GaAlN2 (space group No. 26), point defect C_{N}, at (0, 0.17, 0.39), Wyckoff 2a by r2SCAN with HSE06 band edges => no. of unpaired e⁻ (charge +1) 2, no. of unpaired e⁻ (charge 0) 1, no. of unpaired e⁻ (charge -1) 0.00
Si2N2O (space group Cmc21), Ga migration by the interstitial mechanism, orthorhombic, charge +1 by r2SCAN meta-GGA => migration energy barrier along the [0 0 1] direction 0.58 eV
Cd4SeS3 (space group No. 160), Cd-site vanadium, Wyckoff position 3a at (0, 0, 0), chemical potentials most favourable to the defect by r2SCAN+rVV10 with HSE06 band edges => defect formation energy ΔH_D,q (q = +3, E_F = E_V) 0.36 eV, defect formation energy ΔH_D,q (q = +2, E_F = E_V) -0.06 eV, defect formation energy ΔH_D,q (q = +1, E_F = E_V) -0.14 eV, defect formation energy ΔH_D,q (q = 0, E_F = E_V) 1.36 eV
zinc-blende SiGe, P_{Ge}-F_{i}, ordered alloy by r2SCAN meta-GGA (remark: F_i can rearrange into a lower defect) => E_b ((P_{Ge}–F_{i})^0 formed from P_{Ge}^+ + F_{i}^-, isolated defects minus complex) 0.60 eV
Ta2Pt3Se8 (space group No. 55), self-trapped electron by r2SCAN meta-GGA (remark: no self-trapped carrier was found) => trapping energy 0.00 eV
(111)-oriented Ba2LaInSe4 surface (space group No. 10), Se termination above Ba2LaInSe2 by r2SCAN+rVV10 => direction-averaged surface stress (tensile positive) 0.5 N/m
(110)-oriented Ga2VMoO6 surface (space group No. 15), O termination above V by r2SCAN+U => surface energy σ 1.13 J/m2
NiGe2 (space group Cmce), dilute In solute by r2SCAN meta-GGA (remark: it replaces Ge) => solution energy referenced to the solute chemical potential at saturation -0.12 eV, solute-induced volume change 5.3 Å³ per solute atom
TlCu(SO4)(OH) (space group No. 11) by r2SCAN+rVV10 => layer height h from lowest to highest nucleus 6.86 angstrom, bulk interlayer spacing 8.73 angstrom, shortest interatomic distance between layers 3.07 angstrom
C17H11LaO11 (space group No. 2) by HSE06 hybrid DFT => calculated energy band gap of an isolated layer 3.96 eV
BiTa3O9 (space group P21/m), neutral O vacancy, site 4f at 0.27 0.54 0.47, O-rich by r2SCAN meta-GGA => defect formation energy (no ionic relaxation) 5.71 eV, ΔM_tot 0.0 μB
(10-11)-oriented ZnCoF6 surface (space group No. 148), half a plane of Zn termination above F, from the bulk band edges by HSE06 hybrid DFT => EA 8.04 eV
TiVN2 (space group No. 123), dilute Rh solute by r2SCAN meta-GGA (remark: it replaces V) => solution energy referenced to the solute chemical potential at saturation 2.60 eV, solute-induced volume change 2.6 Å³ per solute atom, impurity moment μ_imp 0.6 μB
TlLaGeSe4 (space group No. 61), point defect V_{La}, under the most favorable growth conditions for the defect by r2SCAN+rVV10 with HSE06 band edges (remark: further charges may be stable) => defect formation enthalpy with the Fermi energy at midgap 1.11 eV
(210)-oriented cubic perovskite potassium manganese fluoride surface, MnF2 termination above KF and, on the other side, KF termination above MnF2 by r2SCAN+U => average surface energy of the two slab faces 0.68 J/m2, position of filled surface states above the valence band edge 0.38 eV, lowest empty surface level below the bottom of the conduction band 1.38 eV, mean tensile surface stress τ (in-plane average) 0.5 N/m
Sb2S3 (space group C2/m), (100) surface, ending in S over Sb and 2 S, from the bulk band edges by r2SCAN+rVV10 => ionisation energy 5.66 eV